The initial uptake of MoO2Cl2 after the inhibitor pyridine (100 Pa; a full layer wherever it stays) on bare (001) face of TiSi₂ in the C54 structure versus a-HfO₂ with an areal OH density of 6.7 nm⁻² (precursor at 10 Pa) was studied in transition-state theory on r2SCAN+rVV10 (no better than guessing on published processes) (remark: this method missed its lab check on sticking probabilities; first steps on ideal surfaces, not a film's selectivity; one patch of a glass that a learned potential made; the slab has a lower form; this approach missed its lab check on selectivity; uptake on TiSi2(001) is rough), where its log10 of the uptake rate ratio, TiSi₂(001) versus HfO₂, 250 °C equals 0.0.